Simulation summary

| crystal | system | method | remark | free-surface segregation energy from a substitutional site in bulk W (negative if bound) (solute left where the cleavage finds it) [eV] |
|---|---|---|---|---|
| Ni segregated at the Σ9 (114)[1-10] symmetric tilt grain boundary in bcc W | one solute per 0.85 nm² of boundary area | DFT-r2SCAN | not checked against measurements | -2.18 |